Calculated properties

When a 2D sheet of vanadium tin selenide VSn$_{2}$Se$_{6}$ (R$\bar{3}$) (1-layer) is calculated with TM (remark: not the ground state; doubtful: it includes the strain energy of another functional's geometry), the formation energy per atom is -0.43 eV per atom.

We ran HSE on intermetallic Nb$_{5}$Bi (Cmmm) (remark: doubtful: it includes the strain energy of another functional's geometry) and found that its formation energy per atom is -0.03 eV per atom.

When Sc4BiTe3 (Cmmm) is calculated with PET-MAD-S 1.6 (machine-learned potential), the formation energy per atom is -1.20 eV per atom.

When intermetallic CoNiRu$_{2}$Cu$_{3}$ (Imm2) is calculated with GGA-PBEsol, the formation energy per atom is 0.22 eV per atom.

When a 2D sheet of cadmium tin oxide CdSn$_{7}$O$_{8}$ (Pmm2) (1-layer) is calculated with rVV10, the formation energy per atom is -1.24 eV per atom.

When a sheet of TiV2Se6 (C2/m) (1 layer) is calculated with rVV10, the formation energy per atom is -0.68 eV per atom.

When intermetallic NiIn$_{2}$ (Fddd) is calculated with BEEF-vdW (remark: doubtful: it includes the strain energy of another functional's geometry), the formation energy per atom is -0.09 eV per atom.

When intermetallic ScZrNi$_{2}$ (Fm$\bar{3}$m) is calculated with r²SCAN, the formation energy per atom is -0.42 eV per atom.

We ran rVV10 on the niobium titanium molybdenum sulfide NbTi$_{2}$Mo$_{2}$S$_{10}$ (Cm) and found that its formation energy per atom is -1.09 eV per atom.

When intermetallic Mg$_{3}$Y$_{2}$Co$_{2}$ (Cmmm) is calculated with r²SCAN (remark: doubtful: it includes the strain energy of another functional's geometry), the formation energy per atom is -0.06 eV per atom.

When the scandium aluminum nitride Sc$_{6}$AlN$_{7}$ (R$\bar{3}$m) is calculated with GGA-PBEsol, the formation energy per atom is -1.94 eV per atom.

We ran DFT-LDA on Mn1 Ni3 Se3 Te1 (R3m) (remark: doubtful: it includes the strain energy of another functional's geometry) and found that its formation energy per atom is -0.23 eV per atom.

When post-perovskite CaIrO$_{3}$ is calculated with vdW-DF-C09 (remark: doubtful: it includes the strain energy of another functional's geometry), the formation energy per atom is -2.10 eV per atom.

We ran PET-OMat-S (machine-learned potential) on the yttrium erbium nickel silicide YErNi$_{6}$Si$_{4}$ (P6/mmm) (remark: not the ground state) and found that its formation energy per atom is -0.73 eV per atom.

We ran r²SCAN on intermetallic MgAu$_{8}$Al$_{2}$ (C2/m) (remark: doubtful: it includes the strain energy of another functional's geometry) and found that its formation energy per atom is -0.32 eV per atom.

We ran r²SCAN on intermetallic CoPt$_{3}$CuNi$_{3}$ (C2) and found that its formation energy per atom is -0.11 eV per atom.

When I1 O3 Rb1 (Pmn2$_{1}$) is calculated with HSE (remark: doubtful: two programs disagree under PBEsol), the formation energy per atom is -0.88 eV per atom.

When In6GaN7 (I-4m2) is calculated with HSE, the formation energy per atom is 0.02 eV per atom.

We ran GGA-PBEsol on LaVO4 (P21/c) and found that its formation energy per atom is -3.07 eV per atom.

We ran r²SCAN+rVV10 on intermetallic FeIr$_{3}$Rh$_{12}$ (P4/mmm) and found that its formation energy per atom is -0.03 eV per atom.

We ran r²SCAN on As1 Ga1 In2 P2 (P$\bar{3}$m1) and found that its formation energy per atom is -0.07 eV per atom.

We ran MACE-MPA-0+D3(BJ) (machine-learned potential) on IrN2 (P21/c) (remark: doubtful) and found that its formation energy per atom is 0.31 eV per atom.

We ran DFT-LDA on Bi1 Si1 Te3 (P$\bar{3}$1m) and found that its formation energy per atom is -0.14 eV per atom.

We ran HSE06+D3(BJ) on Pt2 S5 Se1 Ti1 (P3m1) (remark: doubtful: it includes the strain energy of another functional's geometry) and found that its formation energy per atom is -0.80 eV per atom.